First-principles data

We ran RPBE on rescaled r2SCAN geometries on O diffusing interstitially in rhodium aluminide (RhAl) [Pm3̄m, no. 221] (remark: not checked against measurements) and found that its migration barrier for diffusion in three dimensions (without zero-point energy) is 0.32 eV and its migration barrier for diffusion in three dimensions (with zero-point energy from r2SCAN) is 0.31 eV.
When Cl diffusing interstitially in titanium nitride (TiN) [Fm3̄m, no. 225] (at rest Cl takes a site of N and pushes that atom out) is calculated with PBEsol on rescaled r2SCAN geometries (remark: not checked against measurements; the small cell strains the interstitial, raising its energy; the small cell strains the saddle, raising its energy), the migration barrier for diffusion in three dimensions (without zero-point energy) is 2.85 eV and the migration barrier for diffusion in three dimensions (with zero-point energy from r2SCAN) is 2.85 eV.
We ran PBEsol on rescaled r2SCAN geometries on Cl diffusing interstitially in copper dialuminide (CuAl₂) [I4/mcm, no. 140] (remark: not checked against measurements) and found that its migration barrier for diffusion in three dimensions (without zero-point energy) is 1.62 eV and its migration barrier for diffusion in three dimensions (with zero-point energy from r2SCAN) is 1.61 eV.
We ran r2SCAN meta-GGA on O diffusing interstitially in ruthenium (Ru) [P6₃/mmc, no. 194] (remark: this method missed its lab check on diffusivities; reaching this path from the most stable site may cost more) and found that its migration barrier for diffusion in three dimensions (without zero-point energy) is 1.45 eV and its migration barrier for diffusion in three dimensions (with zero-point energy) is 1.41 eV.
We ran PBEsol on rescaled r2SCAN geometries on C diffusing interstitially in iridium monosilicide (IrSi) [Pnma, no. 62] (remark: not checked against measurements) and found that its migration barrier for diffusion in three dimensions (without zero-point energy) is 1.48 eV and its migration barrier for diffusion in three dimensions (with zero-point energy from r2SCAN) is 1.45 eV.
When Br diffusing interstitially in titanium disilicide (TiSi₂) [Fddd, no. 70] (at rest Br takes a site of Si and pushes that atom out) is calculated with RPBE on rescaled r2SCAN geometries (remark: not checked against measurements; the small cell strains the saddle, raising its energy), the migration barrier for diffusion in three dimensions (without zero-point energy) is 2.12 eV and the migration barrier for diffusion in three dimensions (with zero-point energy from r2SCAN) is 2.11 eV.
We ran PBEsol on rescaled r2SCAN geometries on N migration by the interstitial mechanism in Ir [Fm-3m] (remark: the same calculation in r2SCAN missed its lab check on diffusivities) and found that its migration barrier for diffusion in three dimensions (without zero-point energy) is 2.17 eV and its migration barrier for diffusion in three dimensions (with zero-point energy from r2SCAN) is 2.13 eV.
We ran r2SCAN+rVV10 on rescaled r2SCAN geometries on F diffusing interstitially in titanium aluminide (TiAl) [P4/mmm, no. 123] (remark: not checked against measurements; run without spin, though r2SCAN would give the crystal moments) and found that its migration barrier for diffusion in three dimensions (without zero-point energy) is 0.72 eV and its migration barrier for diffusion in three dimensions (with zero-point energy from r2SCAN) is 0.70 eV.